Simulation summary

- In4 Pd2 Sc1 (P4/mmm, tetragonal): r²SCAN net magnetic moment 0.00 μB/atom